Compound & Space group & Functional & Result \\
\hline
Ca3FeAlZr2SiO12 & I-42d & r2SCAN+U & hole mass parallel to the c-axis 3.1 m0 \\
Ca$_2$AgAu & Pmc2$_1$ & r2SCAN meta-GGA & Ag–Au nearest-neighbor distance 2.87 Å; Ca–Au nearest-neighbor distance 3.12 Å \\
C$_{16}$H$_{14}$O$_4$ & P-1 & r2SCAN+rVV10 & ΔE(VB1–VB2) 0.09 eV \\
ZrTiRh$_2$ & P4/mmm & r2SCAN meta-GGA & occupation n_4d per Zr atom 3.0; DOS-weighted average of E − E$_F$ over occupied Zr 4d states -2.21 eV; occupation n_3d per Ti atom 2.7; DOS-weighted average of E − E$_F$ over occupied Ti 3d states -2.84 eV; occupation n_4d per Rh atom 8.3; DOS-weighted average of E − E$_F$ over occupied Rh 4d states -3.18 eV \\
K$_2$NaGaAs$_2$ & Ibam & r2SCAN+rVV10 & DOS-weighted average of E − E$_{VBM}$ over occupied As 4s states -9.58 eV; occupation n_4p per As atom 4.3; DOS-weighted average of E − E$_{VBM}$ over occupied As 4p states -1.38 eV \\
Ba$_2$HoReO$_6$ & Fm-3m & r2SCAN meta-GGA & abs(m$_s$) on Re (SOC, no 4f moments) 0.85 Bohr magnetons; total m$_s$ (with SOC, excl. 4f) 0.09 μB per formula unit \\
Ta5Au & Cmmm & r2SCAN meta-GGA & C$_{11}$ 277 GPa; C$_{12}$ 135 GPa; C$_{13}$ 185 GPa; C$_{22}$ 328 GPa; C$_{23}$ 177 GPa; C$_{33}$ 272 GPa \\
SrMg$_2$ZnIn & I4mm & r2SCAN meta-GGA & Zn–In nearest-neighbor distance 2.69 Å; Mg–Zn nearest-neighbor distance 2.81 Å; Sr–Zn nearest-neighbor distance 3.50 Å \\